Simulation summary

compound; system; theory; result
α-cristobalite SiO2(101) surface with 4.9 single silanol groups/nm²; reaction O-H* + SiH2(NHtBu)2 → O-SiH(NHtBu)2* + H2 (first ligand exchange), in-plane supercell area of 1.63 nm²; r²SCAN+rVV10; "zero-point correction to the activation barrier (from the adsorbed state) -0.09 eV; zero-point correction to the transition-state energy (relative to the separated reactants) -0.07 eV; zero-point correction to the adsorption energy before reaction 0.02 eV; zero-point correction to the reaction energy (from the separated reactants to the separated products) -0.20 eV"
H-passivated Si(110); reaction GaCH3(g) + H* → GaH(CH3)* (insertion in a surface bond) at a surface Si atom, in-plane supercell area of 1.25 nm²; r²SCAN+rVV10; "zero-point correction to the activation barrier (from the adsorbed state) -0.01 eV; zero-point correction to the transition-state energy (relative to the separated reactants) 0.01 eV; zero-point correction to the adsorption energy before reaction 0.02 eV; zero-point correction to the reaction energy (from the separated reactants to the product) 0.06 eV"